Computed values

Task: estimate the HISS result for a phosphorus vacancy near the interface of Al2O3 with the In-terminated (001) surface of InP (7.9 Å into the InP from interface 2, the lower cation-terminated (001) face of InP against Al2O3, at a site bonded to 4 In) (remark: one site in one model; the same calculation in HSE06 missed its lab check).
Answer: Et − Ev (+3/+1), InP 0.52 eV and Et − Ev (+1/-1), InP 1.29 eV

Q: What does HSE06 ΔSCF give for an O atom (bonded to 4 Hf at 2.11 to 2.69 Å; 2.5 Å from the defect's centre; 2.7 Å into the amorphous HfO2 from the interface) at interstitial O (charge 0; 1.8 Å into the amorphous HfO2 from the interface) in a stack of amorphous SiO2 capped with amorphous HfO2 (remark: atoms' shifts narrowly missed their lab check; one small model of the interface; includes a wider rearrangement of the stack; atoms move off their sites)?
A: The O 1s binding energy shift with respect to the same atom without the defect is 0.26 eV.